DFT results

Q: What does RPA@PBEsol//r2SCAN+rVV10 give for atomic H adsorbed on bare cubic TaN(100), distorted (adsorbate density 0.65 nm^-2) (remark: not checked against measurements; distant slab atoms move, so it may depend on the cell's size; the thin slab distorts; the surface is metastable, as it has a lower form)?
A: The adsorption energy (negative if bound) is -2.75 eV.

Task: estimate the RPBE on r2SCAN+rVV10 geometries result for isolated Sn atom on a suspended pristine 1T-PtSe2 monolayer (remark: not checked against measurements).
Answer: barrier to pass through the sheet from its deepest site 2.04 eV

Q: What does rev-vdW-DF2//r2SCAN+rVV10 give for the reaction RuO3(OH)* + H2 → (RuO3(OH)·H2)* (with its H-H bond parted) on Cu2O(100) with 5.6 bridging OH per nm² (a model of copper's native oxide), carrying the product of O-H* + RuO4 → O-RuO3(OH)* (1.43 nm² cell) (remark: not checked against measurements; the precursor's own reaction is doubtful)?
A: The activation barrier (from the adsorbed state) is 0.44 eV, the transition-state energy (relative to the separated reactants) is 0.35 eV and the reaction energy (from the separated reactants to the adsorbed products) is -2.14 eV.

Task: estimate the RPBE//rev-vdW-DF2 result for the reaction Al(C2H5)3* → Al(C2H5)2* + C2H5* on Al/Ni-terminated NiAl(110) precovered with 5.3 C2H5 per nm² (slab area 0.94 × 10⁻¹⁴ cm² per cell) (remark: counts from the reactant's rearranged layer; the top may be too high, as its layer is in a higher form than the reactant's; it binds differently on the clean surface).
Answer: energy of the transition state less that on the clean surface, both relative to the gas 3.61 eV

Q: What does DD-r2SCAN give for S replacing O (S_O) in monoclinic ZrO2 (P21/c, monoclinic) (3-fold Zr-coordinated O site, mean distance 2.09 Å, total magnetic moment 0 μB for q = +6 and 1 μB for q = +5, metastable configuration for q = +5) (remark: it has rearranged away from the named sites; one charge is never the lowest (negative U); an unsure charge correction; the host also self-traps holes; such values missed their lab check)?
A: The emission width at 0 K (hole capture at charge +5) is 0.56 eV.

Q: What does r²SCAN give for an O atom (bonded to 1 In, 1 Ga and 1 Zn; 3.70 Å from the defect) at an O vacancy holding one H (charge +1; as H on metal; the missing O was bonded to 2 In and 1 Zn; nearest metals In at 2.1 Å, In at 2.1 Å, Zn at 2.3 Å, Ga at 2.9 Å and Zn at 3.1 Å) in glassy InGaZnO4 (remark: such values missed their lab check; a learned potential made the glass; the structure isn't a minimum in HSE06)?
A: The quadrupole coupling C_Q of ¹⁷O is 4.26 MHz and the field-gradient asymmetry η is 0.51.

Q: What does transition-state theory on optB88-vdW//r2SCAN+rVV10 give for the reaction C4H12NSi* + NH3 → C4H14N2Si + H* at a full inhibitor layer of bis(dimethylamino)dimethylsilane (bound by SiMe2(NMe2)2 + H* → SiC4H12N* + C2H7N; 0.7 per nm²) on methylated amorphous SiO2 (a model of SiOCH), with 2.8 Si-CH3 and 1.4 OH per nm² (1.45 nm² cell, gas at 10 Pa) (remark: r2SCAN+rVV10 missed its lab check on layers' densities and losses; one patch of a glass that a learned potential made; the slab may have a lower form)?
A: The Arrhenius activation energy of the reaction from the adsorbed state (250 °C) is 1.48 eV, the log10 of the rate constant of the reaction from the adsorbed state in s⁻¹ (250 °C) is -4.7, the log10 of the reverse rate constant in s⁻¹ (250 °C) is 3.4, the Arrhenius activation energy of desorption of the gaseous product (250 °C) is 0.99 eV, the log10 of the rate constant of desorption of the gaseous product in s⁻¹ (250 °C) is 9.0 and the log10 of the reaction probability per collision (250 °C) is -15.8.

Task: estimate the harmonic transition-state theory on optB88-vdW//rev-vdW-DF2 result for Al(CH3)3Cl(a) → Al(CH3)3(a) + Cl(a) on the Rh(111) facet (remark: the same calculation in rev-vdW-DF2 missed its lab check on barriers; a pose with a barely broken bond is lower; an earlier saddle may be higher; the saddle is mainly another motion than the bond's breaking; further bonds break past the saddle).
Answer: log10 of the forward rate constant in s⁻¹ (200 °C) 9.1, log10 of the forward rate constant in s⁻¹ (300 °C) 9.8 and log10 of the forward rate constant in s⁻¹ (400 °C) 10.2

Q: What does HSE06 on r2SCAN geometries give for a Ga atom (bonded to 4 O; 2.67 Å from the defect) at an O vacancy (charge +2; the missing O was bonded to 1 In, 1 Ga and 1 Zn; nearest metals Zn at 2.4 Å, Ga at 2.7 Å, In at 2.8 Å, Zn at 3.2 Å and Zn at 3.3 Å) in a-InGaZnO (In:Ga:Zn = 5:1:6) (remark: such values missed their lab check; a learned potential made the glass)?
A: The quadrupole coupling C_Q of ⁷¹Ga is 33.4 MHz.

Q: What does r2SCAN+rVV10 give for the reaction NH2(surface) + HBr(g) → Br(surface) + NH3(g) on restructured amorphous Si3N4 surface bearing NH2 and NH following exchange of 3.4 NH2 per nm² for bromine (periodic surface cell, 1.16 nm² in area) (remark: not checked against measurements; a rebuilt layer, which a real surface needn't reach; its edge-sharing tetrahedra may be unusually reactive; one patch of a glass that a learned potential made)?
A: The mean reaction energy (from zero up to this coverage) is -0.31 eV and the mean reaction energy (from 2.6 per nm² up to this coverage) is -0.17 eV.

Task: estimate the r²SCAN result for an O atom (bonded to 1 In, 1 Ga and 2 Zn at 1.88 to 2.15 Å) in a-InGaZnO (In:Ga:Zn = 2:1:1) (pristine structure from quench run 7) (remark: such values missed their lab check; a learned potential made the glass).
Answer: quadrupole coupling C_Q of ¹⁷O -2.63 MHz and field-gradient asymmetry η 0.85

Task: estimate the scalar-relativistic r2SCAN result for an isolated pair of neutral Cr and La atoms (lowest electronic state found, classical scattering by the repulsive part of the potential, Cr striking La at rest, by laboratory energy) (remark: not checked against measurements).
Answer: nuclear stopping cross section (at 137 eV) 227 eV Å², nuclear stopping cross section (at 412 eV) 439 eV Å², nuclear stopping cross section (at 1374 eV) 806 eV Å² and nuclear stopping cross section (at 4123 eV) 1280 eV Å²

Q: What does ωB97X-D3(BJ) give for gaseous Cu(acac)(NCMe)⁺ (doublet, cation of: (acetonitrile)(acetylacetonato)copper)?
A: The Hirshfeld charge on the Cu atom is 0.73 e, the Hirshfeld charge on the acetylacetonato ligand is -0.02 e, the Hirshfeld charge on the acetonitrile ligand is 0.28 e, the Hirshfeld spin population on the Cu atom is 0.63, the Hirshfeld spin population on the acetylacetonato ligand is 0.35 and the Hirshfeld spin population on the acetonitrile ligand is 0.02.

Q: What does optB88-vdW//r2SCAN+rVV10 give for the reaction [C6H3N3]H* + RuO4 → [C6H3N3]ORuO2(OH)* at a full inhibitor layer of benzotriazole (bound by benzotriazole → C6H4N3* + ½ H2; 4.7 per nm²) on clean (111) surface of copper (1.48 nm² of surface per supercell) (remark: not checked against measurements)?
A: The reaction energy (from the separated reactants to the adsorbed products) is -1.59 eV.

Task: estimate the r2SCAN+rVV10 result for substitutional La on the Hf site with a paired O vacancy at the 180° domain boundary on the (010) plane in polar Pca2₁ HfO2 (Pbca-type wall reversing the tetragonal pattern but keeping polar-layer registry, q = +1 complex involving a 3-coordinate O site, at (0, 0, 0) and (-0.25, -0.25, 0.25) in the paraelectric parent cell, one per 53 Å² of wall) (remark: not checked against measurements; uncorrected for its images' field, which can attract the wall).
Answer: binding energy to the wall (positive if they attract) 0.006 eV and size of its energy difference between the two domains 0.000 eV

Task: estimate the HSE06-D3(BJ)//r2SCAN+rVV10 result for the reaction Ca* + 2 F* + SiBr4(g) → Ca vacancy + CaFBr(g) + SiFBr3(g) at a top Ca atom (originally bonded to 7 F) on CaF2 (111) (periodic surface cell, 1.52 nm² in area) (remark: r2SCAN+rVV10 missed its lab check on which materials etch).
Answer: overall reaction energy per atom removed 5.59 eV

Task: estimate the r2SCAN + Boltzmann transport with a constant mean free path result for Sn5La2 (Cmmm, orthorhombic) (r2SCAN-relaxed structure, a < c < b) (remark: this method missed its lab check; a component's sign depends on the scattering that is assumed; the bands' parts of the mean Hall coefficient nearly cancel, so unequal scattering could change even its sign; so anisotropic that a polycrystal's value can lie far from the mean).
Answer: ordinary weak-field Hall coefficient at 295 K (negative if electron-like) (field along a) 4.54 ×10⁻¹⁰ m³/C, ordinary weak-field Hall coefficient at 295 K (negative if electron-like) (field along b) -2.77 ×10⁻¹⁰ m³/C, ordinary weak-field Hall coefficient at 295 K (negative if electron-like) (field along c) 12.6 ×10⁻¹⁰ m³/C and ordinary weak-field Hall coefficient at 295 K (negative if electron-like) (averaged over directions) 4.78 ×10⁻¹⁰ m³/C

Task: estimate the r2SCAN+rVV10 result for the reaction Si-O + H2O → Si-OH + H-O of one molecule with one Si-O bond in ZrSiO4 with an amorphous structure (at one 1.67 Å bond of the attacked SiO4 unit, selected for low transition-state energy, the leaving O bound to 1 Si and 2 Zr at 98° and 105° from the bond) (remark: this method missed its lab check on reaction energies; a learned potential made the glass; the search is unsure in glasses with a metal).
Answer: free energy of reaction (each gas at 1 bar, 25 °C) -0.06 eV, free energy of reaction (each gas at 1 bar, 400 °C) 0.56 eV and free energy of reaction (each gas at 1 bar, 900 °C) 1.35 eV

Task: estimate the PBEsol ΔSCF on r2SCAN geometries result for F on O's site next to a vacancy of O in beta-Ga2O3 (C2/m) (charge +1, on the O site with 3 Ga at 1.84 to 1.94 Å, atom: F with 3 Ga at 2.05 to 2.12 Å and 1 O at 2.62 Å, part of the defect) (remark: such values missed their lab check, which had only other elements).
Answer: core-level F 1s binding-energy shift (relative to F on O's site at charge +1) -0.53 eV

Task: estimate the RPBE//r2SCAN+rVV10 result for the removal of one surface atom as Al(g) on O adsorbed on clean Al(111), coverage 7.3 nm⁻² (periodic surface cell, 0.83 nm² in area) (remark: not checked against measurements; an upper bound).
Answer: removal energy (at the easiest site found, with any ligands taken from the surface) 4.01 eV

Q: What does r2SCAN+rVV10 give for a free-standing (101) film of 4 cation layers cut from anatase (I41/amd) TiO2 (2×1 cell, with 2 HCl taken up on each face per 39 Å² cell) (remark: not checked against measurements; these methods wrongly put other TiO2 phases below rutile)?
A: The energy relative to the bulk rutile (P42/mnm) phase and free HCl at 0 K is -78.9 meV per cation and the energy of the crystal that it was cut from relative to the bulk rutile (P42/mnm) phase is -4.3 meV per cation.

Task: estimate the PBE0-D3(BJ)//ωB97X-D3(BJ) result for the gas-phase dissociation MoCpCl(CO) → MoCp(CO) + Cl (remark: not checked against measurements; a ground state's spin is unsure).
Answer: bond dissociation energy at 0 K 4.49 eV

Task: estimate the LAK + Boltzmann transport with a constant relaxation time result for hexagonal Laves phase Os2Lu (DFT-r2SCAN optimised crystal structure) (remark: the same calculation in r2SCAN missed its lab check on Hall coefficients for a constant mean free path; a component's sign depends on the scattering that is assumed; so anisotropic that a polycrystal's value can lie far from the mean).
Answer: ordinary weak-field Hall coefficient at 295 K (negative if electron-like) (field along a) 0.834 ×10⁻¹⁰ m³/C, ordinary weak-field Hall coefficient at 295 K (negative if electron-like) (field along c) 0.592 ×10⁻¹⁰ m³/C and ordinary weak-field Hall coefficient at 295 K (negative if electron-like) (averaged over directions) 0.753 ×10⁻¹⁰ m³/C

Task: estimate the transition-state theory on optB88-vdW//r2SCAN+rVV10 result for the reaction MoCl5 → MoCl4* + Cl* at a full inhibitor layer of acetylacetone (enol) (bound by Hacac → C5H7O2* + ½ H2; 2.4 per nm²) on clean (111) surface of platinum (supercell area 1.67 nm², p_gas = 10 Pa) (remark: not checked against measurements; a higher saddle may lie on the way; a surface atom is drawn up, over an unknown barrier; an unconfirmed saddle; the inhibitors move aside, over an unknown barrier; the product can fall back, so it assumes a further step that takes 1 s; with estimated vibrations).
Answer: log10 of the net rate per site in s⁻¹, ignoring competing reactions (250 °C) -18.9, log10 of the net rate per site in s⁻¹, ignoring competing reactions (400 °C) -17.7 and log10 of the net rate per site in s⁻¹, ignoring competing reactions (550 °C) -17.0

Task: estimate the r2SCAN+rVV10 result for a surface Ti atom (bonded to 5 N, and to N of the adsorbate; level with the adsorbate-free surface's top heavy atom; one of 2 alike) beside intact adsorbed Hf(NMe2)4 on clean TiN(100) slab (0.86 nm⁻² coverage).
Answer: shortest bond length Ti-N 2.08 Å, longest bond length Ti-N 2.17 Å and bond length Ti-N (to the adsorbate) 2.29 Å

Q: What does r2SCAN on r2SCAN+rVV10 geometries give for the reaction Si-CH3 + H2 → Si-H + CH4 of one molecule with one Si-CH3 bond in methyl-terminated OSG (SiCOH) with Me/Si ≈ 0.33 (Si30C10O55H30 cell) (one site picked for a low-lying TS, d(Si–C) = 1.84 Å, attacked Si bound to 3 O + 1 C, leaving C to 3 H + 1 Si, ∠Si–C–X = 109°, 110°, 115°) (remark: the same calculation in r2SCAN+rVV10 missed its lab check on reaction energies; the glass is a bond-switching model)?
A: The reaction energy (from the free gas and the empty glass, with the by-product removed to the gas, negative if favourable) is -0.28 eV.

Q: What does r²SCAN give for amorphous Si4O5N2 with one added Cu atom (q = +1, midgap Fermi level, mean over the most stable site in each supercell) (remark: not checked against measurements; a learned potential made the glass)?
A: The solution energy (against bulk Cu) is 1.42 eV and the solution energy (against a free Cu atom) is -2.48 eV.

Q: What does ωB97M-V//ωB97X-D3(BJ) give for the gas-phase dissociation GaMe2(SMe)⁺ → GaMe2⁺ + SMe (remark: not checked against measurements)?
A: The dissociation energy at 0 K is 1.09 eV.

Q: What does rev-vdW-DF2 give for hexagonal ZrP?
A: The highest phonon frequency, without LO-TO splitting is 395 cm-1, the zero-point energy is 0.045 eV/atom and the vibrational entropy at 298 K per mole of formula units is 50.2 J/(mol K).

Q: What does r2SCAN+rVV10 with HSE06 band edges give for Ba on W's site in 2H-WSe2 (P63/mmc) (remark: a charge may not be stable)?
A: The highest stable charge is 1 e.

Task: estimate the optB88-vdW//rev-vdW-DF2 result for the reaction Ti(CH3)Cl2* → Ti(CH3)Cl* + Cl* on Al-terminated γ-TiAl(110) (remark: this method puts whole depositions too far uphill).
Answer: reaction energy (each species adsorbed separately) 0.37 eV

Q: What does a collision-limit estimate on ωB97M(2)//PBE0-D3(BJ) give for the gas-phase reaction BCl2(NSi2H6) → BCl2 + NSi2H6 (NSi2H6: disilylamido) (remark: not checked against measurements)?
A: The log10 of an upper bound on the high-pressure rate constant in s⁻¹ (200 °C) is -43.2, the log10 of an upper bound on the high-pressure rate constant in s⁻¹ (300 °C) is -32.2 and the log10 of an upper bound on the high-pressure rate constant in s⁻¹ (400 °C) is -24.4.